Simulation summary

Crystal & Symmetry & Functional & Calculated bandgap energy [eV] & measured \\
\hline
monoclinic Na₂CoGeO₄ & Pc & r2SCAN meta-GGA & 1.28 & - \\
trigonal Na₂SnBr₆ & P3̄1m & HSE06 hybrid DFT & 2.73 & - \\
tetragonal Co₂O(SO₄) & I4₁/amd & r2SCAN+U & 2.54 & - \\
hexagonal molybdenum diselenide & P6₃/mmc & HSE06+D3 & 1.12 & band gap 1.1 eV (n-type) \\